Simulation summary

Task: estimate the MACE-MPA-0 (machine-learned potential) result for ThCu2Si2 (P4/nmm).
Answer: volume 16.8 Å³ per atom